DFT results

Within LAK on r2SCAN geometries, an O atom (of a hydroxyl; neighbours Ga at 1.86 Å (which has 4 O), Zn at 1.92 Å (4 O); H at 0.982 Å; 0.98 Å from the defect) at interstitial H (charge +1; as a hydroxyl; nearest metals Ga at 2.4 Å, Zn at 2.4 Å, In at 3.1 Å, Ga at 3.3 Å and Ga at 3.3 Å) in amorphous InGaZnO4 of low density (5.24 g/cm³) (remark: such values missed their lab check; a learned potential made the glass) is found to have a ¹⁷O quadrupolar coupling constant C_Q of 6.52 MHz and an EFG asymmetry parameter η of 0.88.